Simulation summary

Within DFT-PBE, monoclinic In2N6Sc3Y (Cm) (-1.5% uniaxial strain along [100]) is found to have a lattice constant a of 14.18 Å, a lattice constant b of 3.316 Å, a lattice constant c of 6.544 Å, a density of 5.939 g/cm³, a mean distance to the nearest neighbour of 2.246 Å and a shortest distance from In to its first shell of neighbours of 2.266 Å. tetragonal Co3Fe2Pt3 (P-4m2) (-2.4% uniaxial strain along [001]) was studied in DFT-PBEsol, where its density of states within about 0.2 eV of the Fermi level equals 0.809 states/eV per atom, its spin polarisation near the Fermi level equals -48.31 % and its largest spin moment on one atom equals 3.008 μB. fcc gallium was studied in rev-vdW-DF2, where its density of states within about 0.2 eV of the Fermi level equals 0.400 states/eV per atom, its mean Fermi velocity equals 15.27 10⁵ m/s, its elastic constant C11 equals 43.42 GPa, its elastic constant C12 equals 46.61 GPa and its elastic constant C44 equals 5.43 GPa. trigonal Ga4SSe2Te (P3m1) (P3m1 order with 0% unlike pairs) was studied in HSE06@PBE, where its calculated band gap equals 1.1 eV. trigonal Al3Ga5N8 (P3m1) was studied in DFT-PBEsol, where its mean electron effective mass equals 0.23 m_e. monoclinic Ge4S2SeTe (Pm) (-1% biaxial strain in the (001) plane) was studied in rSCAN (remark: doubtful), where its mean electron effective mass equals 0.25 m_e. trigonal Mo2W (P-3m1) (+2.4% uniaxial strain along [0001]) was studied in EAM (force field), where its volume equals 16 Å³/atom. trigonal Bi5SbSe6 (P3m1) (+2.25% shear strain between [1-100] and [0001]) was studied in PET-OMat-S+D3(BJ) (machine-learned potential), where its energy relative to the unstrained cell equals 1.250 meV/atom and its shear stress equals 0.645 GPa. 3R-molybdenum diselenide (-1% biaxial strain in the (0001) plane) was studied in PBE+D3(BJ), where its lowest optical phonon at the zone centre (negative if imaginary) equals 169.3 cm⁻¹. Within DFT (LDA), cubic Fe7Pt (Im-3m) (on the lattice of Fe7Co) (remark: doubtful) is found to have a density of states within about 0.2 eV of the Fermi level of 1.268 states/eV per atom and a spin polarisation near the Fermi level of -8.30 %. Within DFT-PBEsol, Mg3CuO4 (Pm-3m) is found to have a volume of 9 Å³/atom. rhombohedral CoCrO3 (R3c) was studied in PET-OMat-S (machine-learned potential) (remark: not the ground state), where its elastic constant C44 equals 140.8 GPa, its Poisson's ratio (Hill average) equals 0.251, its longitudinal speed of sound in a polycrystal equals 7.899 km/s, its transverse speed of sound in a polycrystal equals 4.556 km/s and its elastic Debye temperature equals 712.9 K.